Calculated properties

Within rev-vdW-DF2, an ordered monolayer of the phosphonic acid C12H27O3P (R-PO(OH)2 → RPO3* + H2, R = dodecyl) on bare (110)-oriented tungsten surface (packing density 4.04 molecules/nm², 2 per supercell) (remark: not checked against measurements) is found to have a reaction energy per molecule (from the uncoated surface and the gas, negative if favourable) of -4.31 eV, a reaction energy per area (from the uncoated surface and the gas, negative if favourable) of -17.4 eV/nm² and a work function of the uncoated surface of 5.07 eV.
Within harmonic transition-state theory on optB88-vdW//rev-vdW-DF2, CH2C(CH2)O* → CH2C(CH)O* + H* on Pt(111) (remark: the same calculation in rev-vdW-DF2 missed its lab check on barriers) is found to have a log10 of the forward rate constant in s⁻¹ (200 °C) of 3.6, a log10 of the forward rate constant in s⁻¹ (300 °C) of 5.4, a log10 of the forward rate constant in s⁻¹ (400 °C) of 6.6 and a log10 of the backward rate constant in s⁻¹ (300 °C, per site at unit coverages) of 7.0.
The reaction SiH2Cl2(g) → SiH2Cl* + Cl* (dissociative adsorption; SiH2Cl goes to the Ge atom and Cl to the Si atom) at the two atoms of one dimer (bare Ge and bare Si) on otherwise H-covered Ge(001)-2×1 (2.56 nm² cell) was studied in transition-state theory on RPBE//r2SCAN+rVV10 (remark: r2SCAN+rVV10 missed its lab check on barriers; a barrierless path may exist), where its log10 of the rate of crossing the barrier in s⁻¹ (from the gas at 1 Torr, per free site, 300 °C) equals -2.6, its log10 of the rate of crossing the barrier in s⁻¹ (from the gas at 1 Torr, per free site, 400 °C) equals -2.1 and its log10 of the rate of crossing the barrier in s⁻¹ (from the gas at 1 Torr, per free site, 500 °C) equals -1.6.
Pca21-phase ZrO2 with silicon on 6.25% of its cation sites and charge-uncompensated vacancies on 3.12% of its O sites (stress-free, Zr30Si2O62 SQS supercell, one configuration) was studied in r2SCAN+rVV10 (remark: not checked against measurements), where its lattice constant a equals 5.266 Å, its lattice constant b equals 5.040 Å and its lattice constant c equals 5.050 Å.
an isolated pair of neutral Ru and La atoms (lowest electronic state found, the interaction energy over the bare nuclei's repulsion) was studied in scalar-relativistic r2SCAN (remark: not checked against measurements; r2SCAN's free La atom has a configuration that isn't the lowest in CCSD(T)), where its screening function (1.1 Å apart) equals 0.00464, its screening function (1.2 Å apart) equals 0.00301, its screening function (1.3 Å apart) equals 0.00190, its screening function (1.4 Å apart) equals 0.00113, its screening function (1.5 Å apart) equals 0.000599 and its screening function (1.6 Å apart) equals 0.000236.
A surface Ti atom (bonded to 8 Si, and to C of the adsorbate; level with the adsorbate-free surface's top heavy atom) beside reacted SiHMe3 (split into C3H9Si (on Si and Ti) and H (on Si and Ti)) on bare C54-phase TiSi2(001) (surface concentration Γ = 0.64 nm⁻²) was studied in PBEsol ΔSCF on r2SCAN+rVV10 geometries (remark: its lab check passed, but had no case like this; the thin slab distorts; the surface is metastable, as it has a lower form; other products may be lower), where its core-level Ti 2p3/2 binding-energy shift (relative to the substrate's own line) equals 0.55 eV.
Within PBE0-D3(BJ)//ωB97X-D3(BJ), the gas-phase dissociative ionization e⁻ + Sb(SiMe3) → Sb⁺ + SiMe3 + 2 e⁻ (remark: not checked against measurements; an atom's spin-orbit lowering may be too small) is found to have a thermochemical threshold energy at 0 K of 11.08 eV.
single Ga atom on free-standing graphene with a six-atom vacancy (one ring removed) whose 6 edge atoms are substituted by N was studied in r2SCAN+rVV10 (remark: this method missed its lab check), where its binding energy (at its deepest site, against the free atom, positive if bound) equals 3.74 eV, its energy relative to the free atom (at the transition state for passing through) equals -3.63 eV, its energy relative to bulk Ga (at its deepest site) equals -0.71 eV, its energy relative to bulk Ga (at the transition state for passing through) equals -0.60 eV, its energy relative to an adatom on the pristine sheet (at its deepest site) equals -2.76 eV and its energy relative to an adatom on the pristine sheet (at the transition state for passing through) equals -2.65 eV.
the fragmentation of TeO into tellurium and oxygen atoms in the vapor phase was studied in B2GP-PLYP-D3(BJ)//ωB97X-D3(BJ) (remark: not checked against measurements), where its bond dissociation energy at 0 K equals 3.72 eV.
Within ωB97M-V//ωB97X-D3(BJ), the gas-phase dissociative ionization e⁻ + Hf(EtCp)(NMe2)3 → Hf(EtCp)(NMe2)2⁺ (rearranged) + NMe2 + 2 e⁻ (remark: not checked against measurements) is found to have a thermochemical threshold energy at 0 K of 8.78 eV.
polar orthorhombic (Pca21) Hf0.5Zr0.5O2 with Ge on 6.25% of the cation sites ((001) film at +2% biaxial strain, one quasi-random Hf15Zr15Ge2O64 cell, uniform polarization reversal with the polar and spacer layers swapping roles) was studied in r2SCAN+rVV10 (remark: not checked against measurements), where its energy of the reversed state relative to the start, with the dopants left in place equals -0.3 meV per formula unit and its spontaneous polarization (half the charge switched along c) equals 35.1 μC/cm².
An O atom (bonded to C, and to Zr of the surface; accepting an H bond from O) of intact adsorbed hexafluoroacetylacetone (enol) on hydroxylated monoclinic ZrO2(-111), with 4.5 bridging OH per nm² (coverage 0.75 per nm²) was studied in HSE06 ΔSCF on r2SCAN+rVV10 geometries (remark: its lab check passed, but had no case like this; at best metastable, as a reacted form is lower; a bond of the surface opens), where its core-level O 1s binding energy (from the vacuum level of the adsorbate-free surface, calibrated to one measured line) equals 536.26 eV and its core-level O 1s binding-energy shift (relative to the substrate's own line) equals 1.63 eV.
a single Ir adatom at an A step (with a square microfacet) of Ru(0001) was studied in transition-state theory on PBEsol (remark: the same calculation in r2SCAN+rVV10 missed its lab check on barriers), where its rate per path of hopping along the step's foot (25 °C) equals 2.4e-09 s⁻¹, its rate per path of hopping along the step's foot (100 °C) equals 4.5e-05 s⁻¹, its rate per path of hopping along the step's foot (250 °C) equals 3.3 s⁻¹ and its rate per path of hopping along the step's foot (400 °C) equals 1700 s⁻¹.
antipolar orthorhombic Pbca HfO2 with a cerium cation fraction of 6.25% (in-plane lattice fixed to the polar phase's (111) plane at -1% biaxial strain, most stable orientation of this phase, one Hf30Ce2O64 special quasirandom structure) was studied in HSE06 on r2SCAN+rVV10 geometries (remark: not checked against measurements), where its theoretical band gap (counting any defect levels) equals 4.22 eV.
Within r²SCAN, an O vacancy (charge +1; the missing O was bonded to 4 In; nearest metals In at 1.9 Å, In at 2.2 Å, In at 2.3 Å, In at 2.4 Å and Ga at 3.4 Å) in a-InGaZnO (In:Ga:Zn = 3:1:2) (remark: not checked against measurements; a learned potential made the glass; it may ionize in a larger cell) is found to have a standard deviation of the whole ESR pattern from In, Ga and H hyperfine splittings of 273.9 mT, a standard deviation of the whole ESR pattern from In, Ga and H hyperfine splittings (without the nucleus that adds most) of 38.4 mT and a participation ratio of the spin (as a share of a cell of about 170 atoms) of 0.054.
Within HSE06-D3//r2SCAN+rVV10, (3-dimethylaminopropyl)dimethylindium adsorbed on bare wurtzite ZnO(10-10) (molecular adsorption, coverage 0.75 nm⁻²) (remark: not checked against measurements; partly dissociated, with a bond stretched by over 18%) is found to have an adsorption energy (negative if bound) of -2.42 eV.
CCC(C)O adsorbed on Mo(110) was studied in rev-vdW-DF2, where its shortest bond from adsorbate C to surface Mo equals 2.04 Å, its shortest bond from adsorbate O to surface Mo equals 2.13 Å, its longest C-C bond length within the adsorbate equals 1.48 Å and its C-O bond length within the adsorbate equals 1.40 Å.
An O atom (bonded to 1 In and 2 Ga; 2.77 Å from the defect) at an O vacancy (charge 0; the missing O was bonded to 1 In, 1 Ga and 2 Zn; nearest metals Ga at 1.5 Å, In at 1.9 Å, Zn at 2.2 Å, Zn at 2.5 Å and In at 3.5 Å) in InGaZnO4 quenched into the amorphous state at 270 K ps⁻¹ was studied in r²SCAN (remark: not checked against measurements; a learned potential made the glass; with the core hole its sign may differ), where its initial-state O 1s binding-energy shift (relative to its element's mean in the defect-free film) equals 0.27 eV and its initial-state O 1s binding-energy shift (relative to the same atom without the defect) equals -0.13 eV.
the gas-phase dissociative ionization e⁻ + NiCl2(NHMe2) → NiCl2⁺ + HNMe2 + 2 e⁻ was studied in r2SCAN-D4//ωB97X-D3(BJ) (remark: not checked against measurements; a ground state's spin is unsure), where its thermochemical threshold energy at 0 K equals 12.77 eV.
Gd-doped wurtzite AlN with Gd on 16.7% of cation sites (stress-free, Al40Gd8N48 SQS supercell, one configuration) was studied in r2SCAN+rVV10, where its longitudinal sound speed along c at open circuit equals 8.50 km/s.
Within scalar-relativistic MP2, a free pair of neutral nitrogen and krypton atoms (energies in the center-of-mass system, collision at zero impact parameter, lowest state found) (remark: not checked against measurements) is found to have a distance of closest approach (at 1000 eV) of 0.4041 Å and a distance of closest approach (at 3000 eV) of 0.2563 Å.
a H2 molecule at an interstitial site in amorphous InGaZnO with an In:Ga:Zn ratio of 1:4:1 (mean across sites adjacent to voids) was studied in r2SCAN + transition-state theory (remark: a learned potential made the glass; not checked against measurements), where its log10 of the lowest-barrier hop's rate per second (charge 0, from H2 to one H on metal and a hydroxyl, at 100 °C) equals 2.5, its log10 of the lowest-barrier hop's rate per second (charge 0, from H2 to one H on metal and a hydroxyl, at 250 °C) equals 5.2 and its log10 of the lowest-barrier hop's rate per second (charge 0, from H2 to one H on metal and a hydroxyl, at 400 °C) equals 6.7.
Within ωB97M-V//PBE0-D3(BJ), the gas-phase reaction Ge(NEt2)4 → Ge(NEt2)3 + NEt2 (remark: not checked against measurements) is found to have a bond dissociation enthalpy at 298 K of 309.5 kJ/mol, a Gibbs energy of reaction at 298 K and 1 bar of 240 kJ/mol, a Gibbs energy of reaction at 500 K and 1 bar of 193 kJ/mol and a Gibbs energy of reaction at 700 K and 1 bar of 147 kJ/mol.
An In atom (neighbours O at 2.08, 2.11, 2.14, 2.15 and 2.23 Å; nearest metal Zn at 3.06 Å; 4.76 Å from the defect) at an O vacancy (charge +1; the missing O was bonded to 2 In, 1 Ga and 1 Zn; nearest metals Ga at 1.9 Å, In at 2.1 Å, Zn at 2.5 Å, In at 2.7 Å and Ga at 3.0 Å) in a-InGaZnO (In:Ga:Zn = 1:1:2) was studied in r²SCAN (remark: not checked against measurements; a learned potential made the glass; this method's Ga and In couplings were 30 to 70% too small in two measured radicals; the isotropic part lacks core polarization; this form is never the stable one in HSE06), where its isotropic ¹¹⁵In hyperfine coupling equals 150 MHz, its principal ¹¹⁵In hyperfine value (smallest in size) equals 145 MHz, its principal ¹¹⁵In hyperfine value (middle in size) equals 146 MHz and its principal ¹¹⁵In hyperfine value (largest in size) equals 159 MHz.
Within r2SCAN-D4//PBE0-D3(BJ), the gas-phase reaction Sn(iPr)(NMe2)3 + NH3 → Sn(iPr)(NH2)(NMe2)2 + HNMe2 (remark: not checked against measurements) is found to have a reaction enthalpy at 298 K of 1.5 kJ/mol.
La,Ce-codoped polar orthorhombic (Pca2_1) ZrO2 with La on 6.25% and Ce on 3.12% of the cation sites and compensating vacancies on 1.56% of the O sites (cell relaxed to zero stress, single Zr29La2CeO63 SQS, all units switched together through Pbcm, oxygen penetrating the cation planes) was studied in r2SCAN+rVV10 (remark: not checked against measurements), where its switching barrier equals 120.8 meV per formula unit, its energy of the reversed state relative to the start, with the dopants left in place equals -1.0 meV per formula unit and its spontaneous polarization (half the charge switched along c) equals 68.2 μC/cm².
Within LAK + Landauer transport, interstitial B at the Σ9 (221)[1-10] symmetric tilt grain boundary in CsCl-type RuAl (1.25 solute atoms per nm²) (remark: the same calculation in r2SCAN missed its lab check on pure metals' clean boundaries; may not be converged) is found to have a specific resistance added to the clean boundary's of 0.168 fΩ m², a specific resistance of 1.07 fΩ m², a mean electron reflection probability of 59.5 % and a Landauer conductance per area of 0.5571 ×10¹⁵ S/m².
The reaction C6H6N* + H* → aniline at a full inhibitor layer of aniline (bound by aniline + OH* → C6H6N* + H2O; 3.6 per nm²) on native oxide of Co metal (wurtzite CoO(0001) model, 5.7 bridging OH groups per nm²) (slab cell with a surface area of 1.40 nm²) was studied in transition-state theory on r2SCAN+rVV10 (remark: this method missed its lab check on layers' densities and losses; a lower path may exist), where its Arrhenius activation energy of the forward reaction (250 °C) equals 0.77 eV, its log10 of the prefactor of the forward reaction in s⁻¹ (250 °C) equals 12.6, its log10 of the rate constant of the forward reaction in s⁻¹ (250 °C) equals 5.2 and its log10 of the reverse rate constant in s⁻¹ (250 °C) equals 11.6.
NH3* dissociation to NH2* + H* on NH/Ir(111) with 5.8 NH species/nm² (lateral cell area: 1.03 nm²) was studied in r2SCAN+rVV10//rev-vdW-DF2 (remark: the same calculation in rev-vdW-DF2 missed its lab check on clean surfaces' barriers), where its activation barrier from the adsorbed reactant equals 1.11 eV, its reverse activation barrier from the separately adsorbed products equals 0.85 eV, its energy of the transition state relative to the gas-phase reactant equals 0.28 eV and its energy of the transition state less that on the clean surface, both relative to the gas equals 0.35 eV.
Within HSE, O vacancy near the amorphous Al2O3/amorphous In3GaZn2O8 interface (6.6 Å into the amorphous In3GaZn2O8 from interface 2, total charge 0, reaction: the O vacancy + H2 → 2 H on its cations) (remark: one path at one site in one model; the H2 is bound to the site; an end point may not be fully relaxed; may include a change elsewhere in the stack; more than one step, with one saddle converged; not checked against measurements) is found to have a reverse barrier of 1.17 eV.
Within HSE, Fe_i in beta-Si3N4 (charge 0, spin 1, about S6 symmetry, nucleus: N with 3 Si at 1.73 Å, 3.3 Å from the atom with the most spin, mean of 6 alike) is found to have an isotropic ¹⁴N hyperfine coupling a of -2.04 MHz, an axial ¹⁴N hyperfine coupling b (A∥ = a + 2b) of 0.10 MHz, a quadrupole coupling eQVzz/h of ¹⁴N of -2.38 MHz, a field-gradient asymmetry η of 0.10, a net spin on the atom (in its Voronoi cell) of -0.016 electrons and a net s spin on the atom (in its PAW sphere) of -0.001 electrons.
a free pair of neutral selenium and strontium atoms (state: lowest found, energy reference: free atoms) was studied in scalar-relativistic LDA (remark: not checked against measurements), where its interaction energy (2.2 Å apart) equals -3.041 eV and its interaction energy (2.4 Å apart) equals -3.953 eV.